Relaxed structures from a DFT study of interstitial N at the C core of the 90° Shockley partial in SiC (F-43m)

They can include metastable forms and reference structures, such as a clean host or a free molecule. Learned potentials proposed many of the starting structures, and made any amorphous part.

The defect in the perfect supercell (C288NSi288, charge +2, net moment 1 μB), relaxed in r2SCAN:
577
Lattice="16.0065 -15.0911 0 16.0065 15.0911 0 0 0 12.3218" pbc="T T T"
C 16.006 -13.205 0
Si 17.786 -12.575 0
C 12.448 -10.69 0
C 17.784 -10.69 0
Si 14.226 -10.061 0
Si 19.56 -10.061 0
C 8.892 -8.173 0
C 14.226 -8.176 0
C 19.56 -8.174 0
Si 10.671 -7.545 0
Si 16.002 -7.547 0
Si 21.331 -7.545 0
C 10.67 -5.66 0
C 16 -5.661 0
C 21.315 -5.657 0
N 26.125 -5.268 0
Si 7.118 -5.029 0
Si 12.447 -5.033 0
Si 17.772 -5.03 0
Si 23.062 -5.01 0
C 28.453 -3.17 0
C 7.115 -3.143 0
C 12.448 -3.146 0
C 17.779 -3.144 0
C 23.104 -3.133 0
Si 3.567 -2.511 0
Si 8.894 -2.518 0
Si 14.225 -2.52 0
Si 19.551 -2.51 0
Si 24.861 -2.467 0
C 3.559 -0.626 0
C 8.892 -0.63 0
C 14.227 -0.633 0
C 19.559 -0.626 0
C 24.887 -0.605 0
C 30.233 -0.629 0
Si 0.006 0.004 0
Si 5.338 0 0
Si 10.671 -0.01 0
Si 16.004 -0.004 0
Si 21.332 0.009 0
Si 26.674 0.01 0
C 5.336 1.889 0
C 10.672 1.88 0
C 16.007 1.884 0
C 21.339 1.891 0
C 26.675 1.889 0
Si 7.114 2.509 0
Si 12.455 2.491 0
Si 17.785 2.514 0
Si 23.115 2.526 0
Si 28.455 2.519 0
C 7.114 4.404 0
C 12.458 4.383 0
C 17.787 4.401 0
C 23.119 4.408 0
Si 8.888 5.004 0
Si 14.241 5.012 0
Si 19.567 5.032 0
Si 24.898 5.035 0
C 8.916 6.929 0
C 14.242 6.908 0
C 19.567 6.919 0
Si 10.747 7.253 0
Si 16.029 7.541 0
Si 21.347 7.549 0
C 11.157 9.089 -0.001
C 16.027 9.432 0
C 21.346 9.434 0
Si 12.751 10.087 0
Si 17.811 10.064 0
C 17.792 11.949 0
Si 14.252 12.59 0
Si 15.117 -12.575 1.54
C 15.116 -10.691 1.54
C 20.453 -10.687 1.54
Si 11.559 -10.059 1.54
Si 16.893 -10.061 1.54
C 11.559 -8.175 1.54
C 16.892 -8.176 1.54
C 22.233 -8.17 1.537
Si 8.005 -7.543 1.54
Si 13.336 -7.546 1.54
Si 18.666 -7.546 1.54
C 8.004 -5.658 1.54
C 13.336 -5.661 1.54
C 18.661 -5.66 1.541
Si 9.782 -5.031 1.54
Si 15.111 -5.032 1.54
Si 20.426 -5.025 1.543
C 4.45 -3.142 1.541
C 9.781 -3.145 1.54
C 15.114 -3.146 1.54
C 20.442 -3.141 1.541
Si 6.229 -2.515 1.54
Si 11.559 -2.52 1.54
Si 16.888 -2.516 1.54
Si 22.209 -2.501 1.546
C 0.891 -0.627 1.54
C 6.225 -0.628 1.54
C 11.56 -0.632 1.54
C 16.893 -0.63 1.54
C 22.224 -0.621 1.541
C 27.564 -0.632 1.537
Si 2.673 0.003 1.54
Si 8.004 -0.005 1.54
Si 13.339 -0.011 1.541
Si 18.668 0.002 1.54
Si 23.995 0.022 1.543
Si 29.346 0.005 1.542
C 2.668 1.888 1.54
C 8.003 1.885 1.54
C 13.342 1.878 1.542
C 18.673 1.888 1.54
C 24.005 1.898 1.541
C 29.343 1.885 1.54
Si 4.446 2.515 1.54
Si 9.781 2.498 1.541
Si 15.121 2.506 1.541
Si 20.45 2.52 1.54
Si 25.786 2.523 1.54
C 9.786 4.394 1.542
C 15.122 4.396 1.542
C 20.453 4.405 1.54
C 25.787 4.404 1.54
Si 6.221 5.029 1.542
Si 16.903 5.026 1.541
Si 22.231 5.036 1.54
C 16.903 6.915 1.542
C 22.232 6.92 1.54
Si 18.685 7.546 1.541
C 18.684 9.433 1.542
Si 20.464 10.063 1.541
C 15.126 11.947 1.542
Si 16.912 12.583 1.542
C 23.933 -5.651 1.564
C 25.755 -3.074 1.564
Si 27.567 -2.509 1.552
Si 11.579 4.962 1.562
C 11.604 6.859 1.584
Si 7.998 7.543 1.552
Si 13.385 7.513 1.556
C 13.409 9.411 1.584
Si 15.188 10.067 1.562
Si 25.592 -4.891 1.711
C 10.659 9.441 3.035
C 16.006 -13.205 3.08
Si 17.785 -12.575 3.081
C 12.448 -10.69 3.08
C 17.784 -10.69 3.08
Si 14.227 -10.06 3.08
Si 19.56 -10.062 3.081
C 8.893 -8.173 3.08
C 14.226 -8.176 3.08
C 19.56 -8.175 3.079
Si 10.671 -7.545 3.08
Si 16.002 -7.547 3.08
Si 21.331 -7.547 3.083
C 10.67 -5.66 3.08
C 16 -5.661 3.08
C 21.31 -5.658 3.089
Si 7.118 -5.029 3.081
Si 12.447 -5.033 3.08
Si 17.772 -5.03 3.082
Si 23.059 -5.016 3.116
C 7.115 -3.143 3.081
C 12.448 -3.146 3.08
C 17.778 -3.144 3.08
C 23.103 -3.132 3.089
C 28.455 -3.143 3.08
Si 3.565 -2.512 3.081
Si 8.894 -2.517 3.081
Si 14.225 -2.52 3.08
Si 19.55 -2.51 3.082
Si 24.865 -2.462 3.117
C 3.558 -0.627 3.081
C 8.893 -0.63 3.081
C 14.227 -0.633 3.081
C 19.558 -0.626 3.081
C 24.887 -0.6 3.089
C 30.234 -0.629 3.08
Si 0.003 0.003 3.081
Si 5.338 0 3.081
Si 10.671 -0.008 3.081
Si 16.004 -0.004 3.081
Si 21.332 0.01 3.082
Si 26.675 0.01 3.083
C 5.336 1.888 3.08
C 10.673 1.882 3.082
C 16.007 1.884 3.081
C 21.339 1.892 3.08
C 26.676 1.889 3.079
Si 7.113 2.512 3.081
Si 12.455 2.492 3.087
Si 17.785 2.514 3.081
Si 23.115 2.526 3.081
Si 28.456 2.519 3.081
C 7.114 4.403 3.08
C 12.463 4.381 3.096
C 17.787 4.401 3.081
C 23.119 4.408 3.08
Si 8.89 5.021 3.084
Si 14.242 5.014 3.088
Si 19.567 5.032 3.081
Si 24.898 5.035 3.08
C 8.892 6.918 3.08
C 14.246 6.905 3.094
C 19.567 6.918 3.081
Si 10.662 7.533 3.083
Si 16.027 7.538 3.088
Si 21.347 7.549 3.081
C 16.031 9.427 3.096
C 21.346 9.434 3.081
Si 12.459 10.074 3.083
Si 17.809 10.064 3.087
C 17.79 11.948 3.082
Si 14.236 12.582 3.084
Si 15.117 -12.574 4.621
C 15.116 -10.691 4.62
C 20.452 -10.689 4.62
Si 11.56 -10.059 4.621
Si 16.893 -10.061 4.621
C 11.559 -8.175 4.62
C 16.892 -8.176 4.62
C 22.228 -8.172 4.62
Si 8.006 -7.543 4.62
Si 13.336 -7.547 4.62
Si 18.666 -7.546 4.621
Si 24 -7.547 4.625
C 8.005 -5.658 4.62
C 13.335 -5.661 4.62
C 18.66 -5.659 4.623
C 23.999 -5.655 4.622
Si 9.783 -5.031 4.62
Si 15.11 -5.033 4.62
Si 20.426 -5.025 4.629
Si 25.771 -5.018 4.632
C 4.449 -3.142 4.621
C 9.782 -3.144 4.621
C 15.113 -3.147 4.62
C 20.44 -3.14 4.623
C 25.781 -3.136 4.622
Si 6.229 -2.514 4.621
Si 11.56 -2.519 4.621
Si 16.887 -2.516 4.62
Si 22.209 -2.5 4.629
Si 27.565 -2.506 4.625
C 0.889 -0.629 4.62
C 6.226 -0.627 4.621
C 11.56 -0.631 4.621
C 16.893 -0.63 4.62
C 22.222 -0.619 4.623
C 27.564 -0.627 4.62
Si 2.67 0.002 4.621
Si 8.004 -0.002 4.621
Si 13.339 -0.009 4.623
Si 18.668 0.003 4.62
Si 23.995 0.022 4.629
Si 29.346 0.005 4.621
C 2.667 1.887 4.62
C 8.004 1.887 4.621
C 13.343 1.879 4.625
C 18.673 1.888 4.62
C 24.004 1.899 4.623
C 29.344 1.886 4.62
Si 4.446 2.515 4.621
Si 9.782 2.509 4.622
Si 15.122 2.507 4.623
Si 20.45 2.521 4.62
Si 25.786 2.522 4.621
C 9.783 4.402 4.621
C 15.124 4.396 4.625
C 20.453 4.405 4.62
C 25.787 4.404 4.62
Si 6.221 5.028 4.621
Si 11.561 5.023 4.624
Si 16.904 5.026 4.623
Si 22.231 5.037 4.62
C 11.56 6.923 4.617
C 16.905 6.914 4.625
C 22.233 6.921 4.62
Si 13.345 7.542 4.623
Si 18.685 7.545 4.623
C 13.334 9.431 4.617
C 18.683 9.432 4.625
Si 15.124 10.063 4.624
Si 20.463 10.063 4.623
C 15.118 11.946 4.621
Si 16.902 12.579 4.622
C 16.006 -13.205 6.161
Si 17.785 -12.575 6.161
C 12.448 -10.69 6.161
C 17.784 -10.69 6.161
Si 14.226 -10.061 6.161
Si 19.56 -10.062 6.161
C 8.893 -8.173 6.161
C 14.226 -8.176 6.161
C 19.56 -8.174 6.161
Si 10.671 -7.545 6.161
Si 16.001 -7.547 6.161
Si 21.333 -7.545 6.161
C 10.67 -5.66 6.161
C 15.998 -5.661 6.161
C 21.331 -5.656 6.161
Si 7.12 -5.029 6.161
Si 12.447 -5.033 6.161
Si 17.769 -5.03 6.161
Si 23.102 -5.022 6.161
C 7.116 -3.142 6.161
C 12.448 -3.146 6.161
C 17.776 -3.144 6.161
C 23.11 -3.137 6.161
C 28.454 -3.143 6.161
Si 3.562 -2.513 6.161
Si 8.894 -2.516 6.161
Si 14.225 -2.521 6.161
Si 19.547 -2.509 6.161
Si 24.884 -2.501 6.161
C 3.557 -0.628 6.161
C 8.893 -0.628 6.161
C 14.229 -0.635 6.161
C 19.556 -0.625 6.161
C 24.892 -0.62 6.161
C 30.233 -0.629 6.161
Si 0.002 0.003 6.161
Si 5.337 0 6.161
Si 10.671 -0.005 6.161
Si 16.005 -0.005 6.161
Si 21.329 0.012 6.161
Si 26.673 0.008 6.161
C 5.336 1.888 6.161
C 10.672 1.886 6.161
C 16.009 1.882 6.161
C 21.338 1.894 6.161
C 26.675 1.889 6.161
Si 7.113 2.513 6.161
Si 12.451 2.508 6.161
Si 17.787 2.513 6.161
Si 23.114 2.529 6.161
Si 28.455 2.518 6.161
C 7.114 4.403 6.161
C 12.452 4.403 6.161
C 17.79 4.399 6.161
C 23.119 4.41 6.161
Si 8.889 5.027 6.161
Si 14.234 5.025 6.161
Si 19.568 5.032 6.161
Si 24.899 5.035 6.161
C 8.891 6.919 6.161
C 14.23 6.916 6.161
C 19.57 6.917 6.161
Si 10.668 7.542 6.161
Si 16.014 7.543 6.161
Si 21.348 7.549 6.161
C 10.669 9.434 6.161
C 16.007 9.431 6.161
C 21.348 9.434 6.161
Si 12.452 10.066 6.161
Si 17.793 10.063 6.161
C 17.786 11.947 6.161
Si 14.231 12.581 6.161
Si 15.117 -12.574 7.701
C 15.116 -10.691 7.701
C 20.452 -10.689 7.701
Si 11.56 -10.059 7.701
Si 16.893 -10.061 7.701
C 11.559 -8.175 7.701
C 16.892 -8.176 7.701
C 22.228 -8.172 7.702
Si 8.006 -7.543 7.701
Si 13.336 -7.547 7.701
Si 18.666 -7.546 7.7
Si 24 -7.547 7.697
C 8.005 -5.658 7.701
C 13.335 -5.661 7.701
C 18.66 -5.659 7.698
C 23.999 -5.655 7.7
Si 9.783 -5.031 7.701
Si 15.11 -5.033 7.701
Si 20.426 -5.025 7.693
Si 25.771 -5.018 7.69
C 4.449 -3.142 7.7
C 9.782 -3.144 7.701
C 15.113 -3.147 7.701
C 20.44 -3.14 7.698
C 25.781 -3.136 7.7
Si 6.229 -2.514 7.7
Si 11.56 -2.519 7.701
Si 16.887 -2.516 7.701
Si 22.209 -2.5 7.693
Si 27.565 -2.506 7.697
C 0.889 -0.629 7.701
C 6.226 -0.627 7.701
C 11.56 -0.631 7.7
C 16.893 -0.63 7.701
C 22.222 -0.619 7.698
C 27.564 -0.627 7.702
Si 2.67 0.002 7.701
Si 8.004 -0.002 7.701
Si 13.339 -0.009 7.699
Si 18.668 0.003 7.701
Si 23.996 0.022 7.693
Si 29.346 0.005 7.7
C 2.667 1.887 7.701
C 8.004 1.887 7.701
C 13.343 1.878 7.696
C 18.673 1.888 7.701
C 24.004 1.899 7.698
C 29.344 1.886 7.701
Si 4.446 2.515 7.701
Si 9.782 2.509 7.7
Si 15.122 2.507 7.698
Si 20.45 2.521 7.701
Si 25.786 2.522 7.7
C 9.783 4.402 7.701
C 15.124 4.396 7.696
C 20.453 4.405 7.701
C 25.787 4.404 7.701
Si 6.221 5.028 7.7
Si 11.561 5.023 7.698
Si 16.904 5.026 7.698
Si 22.231 5.037 7.701
C 11.56 6.923 7.704
C 16.905 6.914 7.696
C 22.233 6.921 7.701
Si 13.345 7.542 7.698
Si 18.685 7.545 7.698
C 13.334 9.431 7.704
C 18.683 9.432 7.696
Si 15.124 10.063 7.698
Si 20.463 10.063 7.699
C 15.118 11.946 7.701
Si 16.902 12.579 7.7
C 16.006 -13.205 9.241
Si 17.785 -12.575 9.241
C 12.448 -10.69 9.241
C 17.784 -10.69 9.241
Si 14.227 -10.06 9.241
Si 19.56 -10.062 9.241
C 8.893 -8.173 9.241
C 14.226 -8.176 9.241
C 19.56 -8.175 9.242
Si 10.671 -7.545 9.241
Si 16.002 -7.547 9.241
Si 21.331 -7.547 9.239
C 10.67 -5.66 9.241
C 16 -5.661 9.241
C 21.31 -5.658 9.233
Si 7.118 -5.029 9.241
Si 12.447 -5.033 9.241
Si 17.772 -5.03 9.24
Si 23.059 -5.016 9.205
C 7.115 -3.143 9.241
C 12.448 -3.146 9.241
C 17.778 -3.144 9.241
C 23.103 -3.132 9.232
C 28.455 -3.143 9.241
Si 3.565 -2.512 9.24
Si 8.894 -2.517 9.241
Si 14.225 -2.52 9.241
Si 19.55 -2.51 9.239
Si 24.865 -2.462 9.205
C 3.558 -0.627 9.241
C 8.893 -0.63 9.241
C 14.227 -0.633 9.24
C 19.558 -0.626 9.241
C 24.887 -0.6 9.233
C 30.234 -0.629 9.242
Si 0.003 0.003 9.24
Si 5.338 0 9.241
Si 10.671 -0.008 9.24
Si 16.004 -0.004 9.241
Si 21.332 0.01 9.239
Si 26.675 0.01 9.239
C 5.336 1.888 9.241
C 10.673 1.882 9.239
C 16.007 1.884 9.24
C 21.339 1.892 9.241
C 26.676 1.889 9.242
Si 7.113 2.512 9.24
Si 12.455 2.492 9.234
Si 17.785 2.514 9.241
Si 23.115 2.526 9.24
Si 28.456 2.519 9.241
C 7.114 4.403 9.242
C 12.463 4.381 9.225
C 17.787 4.401 9.24
C 23.119 4.408 9.241
Si 8.89 5.021 9.238
Si 14.243 5.014 9.233
Si 19.567 5.032 9.241
Si 24.898 5.035 9.241
C 8.892 6.918 9.241
C 14.246 6.905 9.228
C 19.567 6.918 9.24
Si 10.662 7.533 9.239
Si 16.027 7.538 9.233
Si 21.347 7.549 9.241
C 16.031 9.427 9.225
C 21.346 9.434 9.24
Si 12.459 10.074 9.239
Si 17.809 10.064 9.234
C 17.79 11.948 9.239
Si 14.236 12.582 9.238
C 10.659 9.441 9.287
Si 25.592 -4.891 10.611
C 11.604 6.859 10.738
C 13.409 9.411 10.738
Si 15.117 -12.575 10.781
C 15.116 -10.691 10.781
C 20.453 -10.687 10.782
Si 11.559 -10.059 10.781
Si 16.893 -10.061 10.781
C 11.559 -8.175 10.781
C 16.892 -8.176 10.781
C 22.233 -8.17 10.784
Si 8.005 -7.543 10.781
Si 13.336 -7.546 10.781
Si 18.666 -7.546 10.781
C 8.004 -5.658 10.781
C 13.336 -5.661 10.781
C 18.661 -5.66 10.781
C 23.933 -5.651 10.758
Si 9.782 -5.031 10.781
Si 15.111 -5.032 10.781
Si 20.426 -5.025 10.778
C 4.45 -3.142 10.781
C 9.781 -3.145 10.781
C 15.114 -3.146 10.781
C 20.442 -3.141 10.78
C 25.755 -3.074 10.758
Si 6.229 -2.515 10.781
Si 11.559 -2.52 10.781
Si 16.888 -2.516 10.781
Si 22.209 -2.501 10.776
Si 27.567 -2.509 10.769
C 0.891 -0.627 10.781
C 6.225 -0.628 10.781
C 11.56 -0.632 10.781
C 16.893 -0.63 10.781
C 22.224 -0.621 10.78
C 27.564 -0.632 10.784
Si 2.673 0.003 10.781
Si 8.004 -0.005 10.781
Si 13.339 -0.011 10.78
Si 18.668 0.002 10.781
Si 23.995 0.022 10.778
Si 29.346 0.005 10.78
C 2.668 1.888 10.781
C 8.003 1.885 10.781
C 13.342 1.878 10.779
C 18.673 1.888 10.781
C 24.005 1.898 10.781
C 29.343 1.885 10.782
Si 4.446 2.515 10.781
Si 9.781 2.498 10.78
Si 15.121 2.506 10.78
Si 20.45 2.52 10.781
Si 25.786 2.523 10.781
C 9.786 4.394 10.779
C 15.122 4.396 10.779
C 20.453 4.405 10.781
C 25.787 4.404 10.782
Si 6.221 5.029 10.78
Si 11.579 4.962 10.76
Si 16.903 5.026 10.78
Si 22.231 5.036 10.781
C 16.903 6.915 10.779
C 22.232 6.92 10.781
Si 7.998 7.543 10.769
Si 13.385 7.513 10.766
Si 18.685 7.546 10.78
C 18.684 9.433 10.779
Si 15.188 10.067 10.76
Si 20.464 10.063 10.78
C 15.126 11.947 10.779
Si 16.912 12.583 10.78
